BCoRu (space group Fmmm, orthorhombic) | PET-OMat-S (machine-learned potential) | bulk modulus K: 258 GPa
RuAs4 (space group P21/c) | DFT (PBE) | bulk modulus K: 110 GPa
Al4SSe2Te (space group P3m1, trigonal) | PET-OMat-S+D3(BJ) (machine-learned potential) | bulk modulus K: 28 GPa
β-cobalt metal | SevenNet-l3i5 (machine-learned potential) | bulk modulus K: 100 GPa [experiment: bulk modulus 187 GPa (fcc)]
Au2NNa (space group P4/mmm, tetragonal) | RPBE | bulk modulus K: 53 GPa
Cd2O6SiTi (space group P4/mmm, tetragonal) | SevenNet-l3i5 (machine-learned potential) | bulk modulus K: 208 GPa
CdHgSTe (space group Pmm2, orthorhombic) | PBE+D4 | bulk modulus K: 47 GPa
Pd (space group Fm-3m) | r2SCAN meta-GGA | bulk modulus K: 186 GPa [experiment: bulk modulus 180.8 GPa (fcc)]